First-principles data

| formula | space group | functional | result | experimental value |
|---|---|---|---|---|
| Fr₂AmO₃ | Cmc2₁ | r²SCAN shifted to the HSE06 gap | RI (long-wavelength limit) 1.99; high-frequency dielectric constant 3.96; n(589 nm) 2.13; static electronic birefringence 0.263; Δn at 589 nm 0.493; direct absorption edge (α = 1 μm⁻¹) 2.05 eV | - |
| CsSr2Cr2F11 | I4/mmm | r²SCAN+U | modulus of the strontium nuclear quadrupole coupling e²Qq/h 2.22 MHz; position of the highest-frequency peak in the strontium NQR spectrum 0.370 MHz; Vzz at the Cr nucleus 0.92 ×10²¹ V/m²; EFG asymmetry parameter η at the Cr site 0.00; modulus of the chromium nuclear quadrupole coupling e²Qq/h 3.32 MHz; position of the highest-frequency peak in the chromium NQR spectrum 1.66 MHz | - |
| Ba₂AuGe | P2₁/m | r²SCAN | distance between the nearest gold and germanium atoms 2.76 Å; distance between the nearest barium and gold atoms 3.31 Å | - |
| C₁₀H₂F₄O₂S | P1̄ | r²SCAN+rVV10 shifted to the HSE06 gap | direct absorption edge (α = 1 μm⁻¹) 4.58 eV; calculated onset energy in excess of the band gap Eg 0.43 eV; direct absorption edge (α = 10 μm⁻¹) 4.82 eV; α_dir(589 nm) 0.00 per μm; ideal PCE at 0.5 μm absorber thickness (direct transitions only) 0.0 % | - |
| Ba2Ag2Al | C2/c | r²SCAN | worst-axis resistivity scaling figure of merit ρ0 × λ 35.4 ×10⁻¹⁶ Ω m² | - |
| BiIn₂SbO₈ | Cmmm | r²SCAN | electron occupation of the 5p subshell per indium atom 0.7; DOS-weighted average of E − E_VBM over occupied In 5p states -3.22 eV; electron occupation of the 5s subshell per antimony atom 0.7; DOS-weighted average of E − E_VBM over occupied Sb 5s states -7.91 eV; electron occupation of the 5p subshell per antimony atom 1.1; DOS-weighted average of E − E_VBM over occupied Sb 5p states -4.46 eV | - |
| CuAl | Pmmn | r²SCAN | formation enthalpy -0.2 eV/atom | CuAl (C2/m): formation enthalpy -9.8 kcal/mol (298 K) |
| C₁₄H₁₈Cl₂N₆O₆Pd | P1̄ | r²SCAN+rVV10 | conduction-band effective mass 10.00 m₀ | - |
| V₄O₃F₉ | P1 | r²SCAN+U | conduction-band effective mass 5.50 m₀ | - |
| LiCu₂F₄ | P2₁/m | r²SCAN shifted to the HSE06 gap | RI (long-wavelength limit) 3.25; high-frequency dielectric constant 10.6; static electronic birefringence 3.165; Δn at 589 nm 1.555; direct absorption edge (α = 1 μm⁻¹) 0.68 eV; calculated onset energy in excess of the band gap Eg 0.00 eV | - |
| Eu2ZnN2 | I4/mmm | r²SCAN | calculated bandgap energy 0.0 eV | - |
| CsCdIrBr₆ | P312 | r²SCAN+rVV10 | Vzz at the Br nucleus 36.3 ×10²¹ V/m²; EFG asymmetry parameter η at the Br site 0.71; modulus of the bromine nuclear quadrupole coupling e²Qq/h 271 MHz; position of the highest-frequency peak in the bromine NQR spectrum 146 MHz | - |
| LiPaPd₂As₂ | P3̄m1 | r²SCAN | electron occupation of the 6d subshell per protactinium atom 3.1; electron occupation of the 5f subshell per protactinium atom 1.7; DOS-weighted average of E − E_VBM over occupied Pa 5f states -1.23 eV; electron occupation of the 4d subshell per palladium atom 9.4; DOS-weighted average of E − E_VBM over occupied Pd 4d states -3.14 eV; electron occupation of the 4s subshell per arsenic atom 1.4 | - |
| Sn2OBrF | Cmme | r²SCAN | electron occupation of the 5s subshell per tin atom 1.8; DOS-weighted average of E − E_VBM over occupied Sn 5s states -4.38 eV; electron occupation of the 5p subshell per tin atom 1.0; DOS-weighted average of E − E_VBM over occupied Sn 5p states -3.69 eV; electron occupation of the 2p subshell per oxygen atom 5.0; DOS-weighted average of E − E_VBM over occupied O 2p states -4.07 eV | - |
| Ti₃V₂Mo₃ | Immm | r²SCAN | free-carrier plasma frequency 4.88 eV; RMS Fermi velocity 3.28 ×10⁵ m/s; resistivity–mean free path product (ρλ) 7.27 ×10⁻¹⁶ Ω m²; smallest intraband plasma frequency 4.17 eV; ωp,max 5.71 eV; resistivity–mean free path product along the best axis 5.11 ×10⁻¹⁶ Ω m² | - |
| NaPb₂LaI₈ | P2/m | r²SCAN+rVV10 | E_hull 56 meV per atom; E_coh per atom 3.08 eV/atom; mass per unit volume 5.11 g/cm3; energy of formation including the spin-orbit interaction -1.095 eV/atom | - |